{"compound": "hexagonal Cs5AuP2", "space_group": "P6_3/mmc", "method": "r2SCAN meta-GGA", "r²SCAN energy gap without spin-orbit interaction [eV]": 0.42}
{"compound": "rhombohedral Ba2SrTeO6", "space_group": "R-3", "method": "r2SCAN meta-GGA", "r²SCAN energy gap without spin-orbit interaction [eV]": 4.26}
{"compound": "KGaSb4", "space_group": "Pnma", "method": "r2SCAN meta-GGA", "r²SCAN energy gap without spin-orbit interaction [eV]": 0.58}
{"compound": "tetragonal Na2BaTa2O7", "space_group": "I4/mmm", "method": "r2SCAN meta-GGA", "r²SCAN energy gap without spin-orbit interaction [eV]": 2.55}
{"compound": "monoclinic NaMg(SO4)F·2H2O", "space_group": "P2_1/m", "method": "r2SCAN meta-GGA", "r²SCAN energy gap without spin-orbit interaction [eV]": 6.00}
{"compound": "monoclinic CaI2·2H2O", "space_group": "C2/m", "method": "r2SCAN meta-GGA", "r²SCAN energy gap without spin-orbit interaction [eV]": 4.68}
{"compound": "triclinic C14H19NO3S", "space_group": "P-1", "method": "r2SCAN meta-GGA", "r²SCAN energy gap without spin-orbit interaction [eV]": 4.11}
{"compound": "rhombohedral K4La3YS8", "space_group": "R-3m", "method": "r2SCAN meta-GGA", "r²SCAN energy gap without spin-orbit interaction [eV]": 2.85}
{"compound": "tetragonal PbC4O4", "space_group": "I4_1/amd", "method": "r2SCAN meta-GGA", "r²SCAN energy gap without spin-orbit interaction [eV]": 3.38}
{"compound": "triclinic C12H19N5O2", "space_group": "P-1", "method": "r2SCAN meta-GGA", "r²SCAN energy gap without spin-orbit interaction [eV]": 2.68}
{"compound": "rhombohedral AlSe", "space_group": "R-3m", "method": "r2SCAN meta-GGA", "r²SCAN energy gap without spin-orbit interaction [eV]": 1.48}
{"compound": "monoclinic C14H9BrN2", "space_group": "P2_1", "method": "r2SCAN meta-GGA", "r²SCAN energy gap without spin-orbit interaction [eV]": 2.60}
{"compound": "K3LiMo2O8", "space_group": "P-3m1", "method": "r2SCAN meta-GGA", "r²SCAN energy gap without spin-orbit interaction [eV]": 4.87}
{"compound": "monoclinic C4H18CaCl2O8", "space_group": "C2/c", "method": "r2SCAN meta-GGA", "r²SCAN energy gap without spin-orbit interaction [eV]": 5.86}
{"compound": "orthorhombic C4H8N2O5", "space_group": "Pnma", "method": "r2SCAN meta-GGA", "r²SCAN energy gap without spin-orbit interaction [eV]": 4.30}
{"compound": "monoclinic Rb8O3Cl2", "space_group": "C2/m", "method": "r2SCAN meta-GGA", "r²SCAN energy gap without spin-orbit interaction [eV]": 1.12}